Computed values

monoclinic PtPdSi (C2/m), (100)-oriented surface, film 9.8 angstroms in thickness
functional: r2SCAN
work function φ: 4.72 eV

Mo (Im-3m), (111) surface, 4.6 Å film
functional: revPBE
remark: doubtful
work function φ: 3.26 eV
observed: work function = 4.55 eV (bcc, single crystal, (111) face)

CoNiGeSi (Pmm2), (110) surface, 4.4 Å film
functional: r2SCAN
remark: doubtful: the cells may differ in a second way, such as a distortion that only some of them made, so their differences needn't come from the stated change
work function φ: 4.89 eV

rhombohedral TaSeS (R3m), 2D slab, 1-layer
functional: PBE+D3(BJ)
remark: doubtful
work function φ: 5.69 eV

SnSSe, F dopant on a S site in a sheet, 25% F-doped
functional: PBE
remark: doubtful
work function φ: 5.05 eV

GeBi$_2$Te$_4$, neutral Bi antisite on the Ge site in a sheet, 28-atom simulation cell, biaxially strained in-plane by +1%
functional: r2SCAN
remark: doubtful
work function φ: 4.40 eV

3R-MoSSe (R3m), 2D slab, 4 layers thick
functional: PBE+D3(BJ)
remark: doubtful
work function φ: 5.72 eV

cubic chromium (Im$\bar{3}$m), (001)-oriented surface, film 10.0 angstroms in thickness
functional: RPBE
remark: doubtful
work function φ: 3.89 eV
observed: Cr (bcc, Im-3m): work function = 4.45 eV

orthorhombic IrMoO$_5$ (Amm2), (010)-oriented surface, film 7.9 angstroms in thickness
functional: PBE
work function φ: 5.23 eV

MoSi2-type CuZr$_2$, (110)-oriented surface, film 4.5 angstroms in thickness
functional: LDA
work function φ: 4.21 eV

orthorhombic Cu$_2$NiSn (Cmcm), (001)-oriented surface, film 6.5 angstroms in thickness
functional: BLYP
work function φ: 4.07 eV

CoNiSi$_4$, (100) surface slab, slab thickness ca. 8 Å, Miller indices {110} in the underlying cubic lattice, Pt substitution at the outermost Co positions
functional: LDA
work function φ: 4.99 eV

Al (Fm-3m), (111) surface, 6.9 Å film
functional: WC
work function φ: 3.93 eV
observed: work function = 4.3 eV (single crystal, (111) face)

tin, (001) surface slab, ~9 Å thick, outermost Sn replaced by Bi
functional: LDA
remark: doubtful
work function φ: 3.89 eV

CuAl2-type Ta$_2$Ni (I4/mcm), (101)-oriented surface, film 7.5 angstroms in thickness
functional: LDA
work function φ: 4.57 eV

rhombohedral GeSb$_2$S$_2$Te$_2$ (R3m), 2D slab, 2 layers thick
functional: HSE06
remark: doubtful: the step to a band edge, which was taken from another method's bands, may not hold here
work function φ: 3.62 eV

bcc iron, (001)-oriented surface, film 18.4 angstroms in thickness
functional: PBE
work function φ: 3.90 eV
observed: work function = 4.4 eV ((001) face, approximate value)

monoclinic NaHfGa$_8$ (C2/m), (010)-oriented surface, film 9.0 angstroms in thickness
functional: PBE
work function φ: 3.83 eV

orthorhombic TiMo (Cmmm), (010)-oriented surface, film 11.6 angstroms in thickness
functional: WC
work function φ: 4.67 eV

germanium telluride, (100) surface slab, ~12 Å thick, outermost Ge replaced by Cd
functional: PBEsol
work function φ: 4.68 eV

orthorhombic zirconium disilicide (Fddd), (001)-oriented surface, film 4.5 angstroms in thickness
functional: RPBE
work function φ: 3.48 eV
observed: ZrSi2 (Cmcm): work function = 3.8 eV (298 K)

IrPdSi2 (Pmn21), (100) surface, 3.5 Å film
functional: r2SCAN
work function φ: 4.73 eV

TaZrN, (100) film, about 8 Å thick, with Al for the outermost Zr
functional: PBE
work function φ: 4.27 eV

orthorhombic Pt$_2$InAs (Pmn2$_1$), (100)-oriented surface, film 7.4 angstroms in thickness
functional: LDA
work function φ: 4.85 eV

rock-salt AlAs (Fm-3m), (001) surface, 10.5 Å film
functional: PBE
work function φ: 4.76 eV

CoNi2Si6 (Immm), (001) surface, 22.9 Å film
functional: r2SCAN
work function φ: 4.88 eV

Nb3CN2 (P-6m2), (11-20) surface, 6.0 Å film
functional: PBE
work function φ: 3.99 eV

orthorhombic TiNiSi, (001)-oriented surface, film 3.5 angstroms in thickness
functional: r2SCAN
work function φ: 3.83 eV

BiSbTe$_3$, Si dopant on a Bi site in a sheet, 25% Si-doped
functional: PBEsol+D3(BJ)
work function φ: 4.80 eV

WSSe, Bi dopant on a S site in a sheet, 1/12 substitution
functional: PW91
remark: doubtful
work function φ: 5.35 eV

rhombohedral AuAgIn (R3m), (11$\bar{2}$0)-oriented surface, film 6.2 angstroms in thickness
functional: PBEsol
work function φ: 4.39 eV

rhombohedral GST124 (R$\bar{3}$m), (10$\bar{1}$1)-oriented surface, film 11.0 angstroms in thickness
functional: PBEsol
work function φ: 4.41 eV